harmonic transition-state theory on rev-vdW-DF2 predicts that the reaction H2O2* → 2 OH* on Rh(111) precovered with 2.5 Me-amd per nm² (1.57 nm² cell, Me-amd: N,N'-dimethylacetamidinate) (remark: this method missed its lab check on clean surfaces' barriers) has a log₁₀ of the forward rate constant kf (s⁻¹) at 200 °C of 11.9, a log₁₀ of the forward rate constant kf (s⁻¹) at 300 °C of 12.0, a log₁₀ of the forward rate constant kf (s⁻¹) at 400 °C of 12.0 and a log10 of the reverse reaction rate per site in s⁻¹ at unit coverages and 300 °C of -10.5.
harmonic transition-state theory on rev-vdW-DF2 predicts that the reaction Al(Me-amd)(CH3)* → Al(Me-amd)* + CH3* on Al/Cu-terminated θ-CuAl2(101) (Me-amd: N,N'-dimethylacetamidinate) (remark: this method missed its lab check on barriers) has a log₁₀ of the forward rate constant kf (s⁻¹) at 200 °C of 6.1, a log₁₀ of the forward rate constant kf (s⁻¹) at 300 °C of 7.4, a log₁₀ of the forward rate constant kf (s⁻¹) at 400 °C of 8.3 and a log10 of the reverse reaction rate per site in s⁻¹ at unit coverages and 300 °C of 9.7.